Computed values

r2SCAN meta-GGA run on (201̄) Be₂S₅Zn₃ surface (P2₁) finished: surface formation energy = 0.53 J m⁻²
r2SCAN+rVV10 run on (C₂H₆)(CH₄)(HCl)₂(PCl₂F) (P1̄), (11̄0) face finished: surface formation energy = 0.09 J m⁻²
GGA-PBEsol run on (113) Mg₃Pd₆Sn surface (P4/mmm) finished: surface formation energy = 1.46 J m⁻²
r2SCAN+rVV10 run on (101̄7) PtS₃Sn surface (R3̄) finished: surface formation energy = 0.25 J m⁻²